Simulation summary

When Zn3LaP3 in P63/m, hexagonal is calculated with DFT (r2SCAN), the mean longitudinal polar phonon is 28 meV.

When cadmium silicon diphosphide chalcopyrite is calculated with DFT (r2SCAN), the mean longitudinal polar phonon is 41 meV.

When PaRb2F7 in C2/c, monoclinic is calculated with DFT (r2SCAN), the mean longitudinal polar phonon is 36 meV.

When Ca3BCNCl2 in Pnma, orthorhombic is calculated with DFT (r2SCAN), the mean longitudinal polar phonon is 48 meV.

We ran r2SCAN+rVV10 and r2SCAN on zinc(II) chloride in I-42d, tetragonal and found that its mean longitudinal polar phonon is 27 meV.

We ran r2SCAN+rVV10 and r2SCAN on ordered CdTe0.75Se0.25 in P-43m, cubic and found that its mean longitudinal polar phonon is 22 meV.

When Cu2SiSeS2 in Imm2, orthorhombic is calculated with DFT (r2SCAN), the mean longitudinal polar phonon is 40 meV.

We ran DFT (r2SCAN) on SrCa2Ti2O7 in I4/mmm and found that its mean longitudinal polar phonon is 75 meV.

When Bi3CoO7 in Ama2 is calculated with r2SCAN+U, the mean longitudinal polar phonon is 45 meV.

We ran r2SCAN+rVV10 and r2SCAN on AlCdSbS in R3m, rhombohedral and found that its mean longitudinal polar phonon is 32 meV.

When half-Heusler IrTiSb is calculated with DFT (r2SCAN), the mean longitudinal polar phonon is 32 meV.

When AgYSe2 in P212121, orthorhombic is calculated with DFT (r2SCAN), the mean longitudinal polar phonon is 26 meV.

We ran r2SCAN+rVV10 and r2SCAN on Al2GaBiSe6 in C2/c, monoclinic and found that its mean longitudinal polar phonon is 21 meV.

We ran r2SCAN+rVV10 and r2SCAN on CdAg2SiSe4 in I-42m, tetragonal and found that its mean longitudinal polar phonon is 22 meV.

When Li2KAs in Pmmn, orthorhombic is calculated with DFT (r2SCAN), the mean longitudinal polar phonon is 22 meV.

When SnBa4Te5 in I4, tetragonal is calculated with r2SCAN+rVV10 and r2SCAN, the mean longitudinal polar phonon is 14 meV.

When ordered ZnSe0.75S0.25 in R3m, rhombohedral is calculated with DFT (r2SCAN), the mean longitudinal polar phonon is 34 meV.

When MgBa2As2 in Cmc21, orthorhombic is calculated with r2SCAN+rVV10 and r2SCAN, the mean longitudinal polar phonon is 23 meV.

We ran DFT (r2SCAN) on ZnPtTeO6 in P42nm and found that its mean longitudinal polar phonon is 64 meV.

When ordered GaAs0.875P0.125 in F-43m, cubic is calculated with DFT (r2SCAN), the mean longitudinal polar phonon is 37 meV.

When thallium vanadium sulfide in I-43m, cubic is calculated with r2SCAN+rVV10 and r2SCAN, the mean longitudinal polar phonon is 19 meV.

When Ga2BaSe4 in I422, tetragonal is calculated with r2SCAN+rVV10 and r2SCAN, the mean longitudinal polar phonon is 22 meV.

When BaSrSn in Pnma is calculated with DFT (r2SCAN), the mean longitudinal polar phonon is 14 meV.

When In2La2BaS7 in Pbam, orthorhombic is calculated with DFT (r2SCAN), the mean longitudinal polar phonon is 27 meV.